Computed values

- GaAlNAs (P3m1), (11-20) surface, 7.2 Å film: PBEsol ionization potential 5.07 eV
- marcasite-type OsP2 (Pnnm), (010) face, 11.8 Å film: HSE06 ionization potential 5.92 eV